1. Cu16Al16PoSe16S15 in C2: r2SCANh total magnetic moment per atom 0.00 μB/atom
2. orthorhombic Y₂TiO₅ in Pnma, Feᵢ: r2SCAN, against HSE06's band edges EC − ED 1.12 eV, trap depth of the deepest defect level, relative to the nearest band edge 2.52 eV
3. O3 Si1 Sn1 in P2/c: HSE06 V/N 15.1 Å³ per atom
4. AuAl35N36 in P3m1: r2SCAN (remark: the magnetic order is undecided) largest atom-resolved magnetic moment 0.46 μ_B, magnetization 0.03 T, absolute value of the spin polarization at EF 100 %, magnetic energy difference ΔE = E_other − EFM (lowest-energy other order) 0.0 meV per magnetic atom
5. Cl6 Rh2 Se9 in I4₁/a: r2SCAN+rVV10 formation energy -0.48 eV/atom
6. tricalcium disilicate in P2₁/c, Agᵢ: the study of a defect (r2SCAN, against HSE06's band edges) mid-gap defect formation energy in the most favourable chemical-potential limit 2.22 eV, interstitial formation energy at mid-gap (elemental reference) 2.22 eV
7. ordered Hg₀.₇₅Cd₀.₂₅S(102) in I4̄2m: r2SCAN r2SCAN molecular adsorption energy of H₂ -0.06 eV
8. Ca1 O72 Sr11 V24 in Pm: r2SCAN D_calc 4.19 g cm⁻³, energy above the lowest-energy combination of other phases 2 meV per atom, crystal binding energy relative to isolated atoms 5.95 eV/atom
9. ordered ZnTe₀.₂₅Se₀.₇₅ in I4̄2m: r2SCAN+rVV10 bulk modulus B 63 GPa
10. N3 Nb1 Sc2 in P3̄m1: r2SCAN total magnetic moment per atom 0.00 μB/atom
11. Ba1 Bi2 Pd2 in P2₁/m: r2SCAN+rVV10 D_calc 9.80 g cm⁻³, energy above the lowest-energy combination of other phases -56 meV per atom, crystal binding energy relative to isolated atoms 3.95 eV/atom, density of states at the Fermi level 0.48 per eV per atom
12. Sb16Se21S3 in P-1, As on Se's site: r2SCAN+rVV10, against HSE06's band edges trap depth of the deepest defect level, relative to the nearest band edge 0.63 eV, EC − ED 0.85 eV, EA − EV of the dopant 0.63 eV